crystal	space group	system	method	remark	result
bare amorphous InGaZnO4	-	surface In atom (bonded to 4 O, and to N of the adsorbate; 1.0 Å below the adsorbate-free surface's top heavy atom) beside intact adsorbed In(NMe2)3, coverage 0.86 per nm²	HSE06 ΔSCF on r²SCAN+rVV10 geometries	its lab check passed, but had no case like this; one small patch, and a learned potential made the glass; its calibration, in a metal, may not carry over	E_B(In 3d5/2) (adsorbate-free surface E_vac = 0, calibrated to one experimental line) 450.32 eV
loss of one H atom from adsorbed CHNH to the Ru(10-11) surface, leaving HCN* and H*	-	-	harmonic transition-state theory on r²SCAN+rVV10//rev-vdW-DF2	the same calculation in rev-vdW-DF2 missed its lab check on barriers	base-10 logarithm of the forward reaction rate constant in s⁻¹ at 200 °C 2.7; base-10 logarithm of the forward reaction rate constant in s⁻¹ at 300 °C 4.6; base-10 logarithm of the forward reaction rate constant in s⁻¹ at 400 °C 5.9; 300 °C reverse rate constant per site at unit coverages, log10(k/s⁻¹) 2.2
otherwise clean Si(001)-2×1, with its top three layers of Ge	-	reaction Cl* + H* → HCl(g) (recombinative desorption) at neighbouring atoms of two dimers in one row (Ge-Cl and Ge-H), 2.36 nm² cell	transition-state theory on HSE06-D3(BJ)//r²SCAN+rVV10	r2SCAN+rVV10 missed its lab check on barriers; a state with two lone dangling bonds may have a lower, spin-polarized form; the products lie above the transition state	log10 of the rate constant in s⁻¹ at 400 °C 3.8; log10 of the rate constant in s⁻¹ at 600 °C 5.9; log10 of the rate constant in s⁻¹ at 800 °C 7.2; log10 of the rate constant in s⁻¹ at 1000 °C 8.1
one Li atom on a freestanding ML h-BN membrane with a single N-site vacancy (V_N)	-	-	RPBE on r²SCAN+rVV10 geometries	not checked against measurements	penetration barrier from above, relative to the landing site 2.95 eV; ΔE‡ for upward passage through the sheet, relative to the landing site on the lower face 2.95 eV
HfZrO4	Pc, no. 7	O-site vacancy, spin-1/2 center of approximate C1 symmetry in the +1 charge state, on the O site bonded to 1 Hf and 2 Zr (mean bond length 2.11 Å), polar o-phase, Hf and Zr ordered on alternate (001) planes	DD-PBE0 on HSE06 geometries	-	summed spin population Σρ(Hf) 0.20 electrons; summed spin population Σρ(O) 0.36 electrons; summed spin population Σρ(Zr) 0.44 electrons
bare TiN (100) substrate	-	Mo atom (bonded to 6 C) of intact adsorbed Mo(CO)6, adsorbate coverage of 0.86 per nm²	RPBE ΔSCF on r²SCAN+rVV10 geometries	not checked against measurements; less sure for a transition metal in a compound	Mo 3d5/2 binding energy plus the adsorbate-free surface's work function minus the 3d5/2 binding energy of Mo bonded to 6 C in gaseous molybdenum hexacarbonyl -3.39 eV
aniline adsorbed on a free monolayer of h-BN	-	molecular adsorption, coverage 0.74 nm⁻²	rev-vdW-DF2//r²SCAN+rVV10	not checked against measurements	adsorption energy (negative if bound) -0.52 eV
beta-Si3N4	-	As dopant on a N site, charge -3, spin 1/2, on the N site with 3 Si at a mean 1.74 Å, about C1 symmetry, nucleus: Si with 3 N at 1.80 to 1.98 Å and 1 As at 2.28 Å, 2.28 Å from the atom with the most spin	HSE06 hybrid DFT	this charge is never the stable one; the isotropic part lacks core polarization	smallest-magnitude principal value of the ²⁹Si hyperfine tensor -141 MHz; ²⁹Si principal hyperfine coupling constant (intermediate in magnitude) -146 MHz; ²⁹Si A-tensor eigenvalue of greatest magnitude -183 MHz
C	Fd-3m	N on C's site next to interstitial H, charge 0, C3v symmetry, local vibrational mode: the highest of 2, mainly a stretch of C-H	RPBE at r²SCAN's lattice	-	harmonic wavenumber ν̃ 3325 cm^-1
B-Nb2O5	C2/c, no. 15	P interstitial	r2SCAN meta-GGA	this charge state isn't settled	nearest-neighbour P–O distance, charge state +5 1.66 angstrom; nearest-neighbour P–O distance, charge state +4 1.67 angstrom; nearest-neighbour P–O distance, charge state +2 1.56 angstrom; nearest-neighbour P–O distance, charge state -1 1.76 angstrom
3C-SiC	F-43m, no. 216	Li dopant on a C site, q = +3, Li relaxed into a vacancy–Li_i-like complex, phonon–electron scattering omitted, n_def = 1 × 10^20 cm^-3	HSE06 (partly with r²SCAN force constants) + T-matrix and Boltzmann transport	the same calculation in r2SCAN missed its lab check on dopants that give free carriers; the defect's scattering is probably a little low; may not be converged in the phonon mesh; from a small supercell, whose images affect the defect strongly	lattice thermal conductivity κ_L at room temperature including only the force-constant perturbation of the defect 214 W m-1 K-1
monoclinic HfO2	-	Re dopant on a Hf site, net spin moment: 2 μB for charge -1, 3 μB for charge -2	HSE06 hybrid DFT	a lower electronic state was found; one charge is never the lowest (negative U); the spin is unsure; one vibration describes it poorly; such values missed their lab check	HR factor, q = -1, starting at the q = -2 geometry 96; effective phonon energy at charge -1, -1/-2 configuration coordinate 23 meV; effective phonon energy at charge -2, -1/-2 configuration coordinate 18 meV
amorphous gallium-zinc oxide (2:1 Ga:Zn)	-	H atom (neighbours Ga at 1.66 Å (which has 3 O), Zn at 1.80 Å (3 O); nearest O at 2.51 and 2.71 Å) at an O vacancy holding one H (charge 0; as H on metal; the missing O was bonded to 2 Ga and 1 Zn; nearest metals Ga at 1.7 Å, Ga at 2.1 Å, Zn at 2.2 Å, Ga at 3.1 Å and Ga at 3.3 Å)	LAK on r²SCAN geometries	a learned potential made the glass; it may ionize in a larger cell; this form is never the stable one in HSE06	s-like net spin within the atom's PAW radius 0.013 electrons
monolayer NbOBr2 (NbOI2 type)	-	at +4% strain along the halogen-bridged axis with the other axis held, relaxed from a polar start	DFT (PBEsol)	not checked against measurements	valence band maximum with respect to the top-surface vacuum level -5.552 eV; energy of the conduction band bottom with the top-side vacuum level set to zero -4.878 eV
Ni(PF3)4 adsorbed on Si-terminated NiSi2(111)	-	-	detailed balance with unit sticking on optB88-vdW//rev-vdW-DF2	the same calculation in rev-vdW-DF2 missed its lab check on binding energies	log10(k_d/s⁻¹) for desorption at 200 °C 11.0; log10(k_d/s⁻¹) for desorption at 300 °C 12.1; log10(k_d/s⁻¹) for desorption at 400 °C 12.8
layered hexagonal (held flat) Al0.75Sc0.25N with Y on 16.7% of the cation sites	-	clamped to the wurtzite phase's (0001) plane at +2% biaxial strain, one quasi-random Al28Sc12Y8N48 cell	HSE06 on r²SCAN+rVV10 geometries	not checked against measurements	VBM relative to the wurtzite film's VBM (anion-aligned) 0.99 eV; conduction band minimum relative to that of the wurtzite film, aligned at the anions -0.50 eV